DFT results

Crystal, Space group, System, Functional, Remark, Result, experimental value
SbNiSe3, #12, under 4.5 GPa, DFT-LDA, -, D(E) averaged from about 0.2 eV below to about 0.2 eV above EF 0.591 states/eV per atom, -
TiZrPb2O6, #107, under uniaxial strain of +2.4% in the [001] direction, DFT (PBEsol), -, volume per atom 13 Å³/atom, -
Mg2GeSiO6, #146, -, DFT (PBE), -, hole conductivity effective mass (directional harmonic mean) 2.198 m_e, -
Ge5As3, #123, "P4/mmm chemical order, 42% hetero-pairs", DFT (PBE), -, mass density 6.069 g/cm³; mean nearest-neighbor separation 2.697 Å; cell length a 5.462 Å; unit-cell edge length c 5.393 Å, -
Ni2CaAs2, #139, -, DFT (PBEsol), -, D(E) averaged from about 0.2 eV below to about 0.2 eV above EF 0.506 states/eV per atom, -
NiCo2Fe, #123, under biaxial strain of +0.5% in the (100) plane, DFT (PBE), -, magnetization M 1.6 μ_B/atom, -
TlCl, #225, -, HSE06@PBE, -, calculated E_gap 3.3 eV, "TlCl (cubic, Pm-3m): band gap 3.2 eV"
ordered Sn0.625Ge0.375O, #44, under biaxial strain of +2.25% in the (001) plane, r²SCAN+rVV10, -, longest Ge–X distance (X = first-shell neighbor) 2.084 Å; εzz (z normal to the (001) plane) -1.544 %, -
Mn2PI, #8, -, r2SCAN meta-GGA, doubtful: it includes the strain energy of another functional's geometry, E_f -0.6 eV per atom, -
ordered Hf0.75Ti0.25O2, #21, -, GLLB-SC, doubtful, average electron effective mass 1.34 m_e, -
Al3Co, #221, under uniaxial strain of +3% in the [111] direction, MEAM (force field), -, strain-induced change in total energy 6.486 meV per atom; uniaxial normal stress (compression negative) 4.998 GPa, -
pyrite-type PtAs2, -, -, DFT (PBE), without LO-TO splitting, top zone-centre optical mode 271 cm^-1, -